Computed values

- MgPbLi2AsPO8 [P3, #143]: DFT-PBEsol ΔEf -2.1 eV/atom
- ZrS2 [P42/nmc]: DFT-r2SCAN ΔEf -1.6 eV/atom; vs experimental value: ZrS2 (P-3m1): formation enthalpy -135.3 kcal/mol (298 K)
- Sn4InPdY2 [P4/mmm, #123]: TPSS (remark: doubtful: it includes the strain energy of another functional's geometry) ΔEf -0.6 eV/atom
- Sc5GaN6 [Cm, #8]: PET-MAD-S 1.6 (machine-learned potential) ΔEf -1.8 eV/atom
- Y2Ga2AlN5 [R-3m]: MACE-MPA-0 (machine-learned potential) ΔEf -0.8 eV/atom
- VW3O8 [C2/m, #12]: DFT-PBEsol ΔEf -2.1 eV/atom
- ZrHf3CAs3 [Amm2, #38]: DFT-PBE ΔEf -0.9 eV/atom
- SbGa4As5 [Cm, #8]: PBE+D3 ΔEf -0.2 eV/atom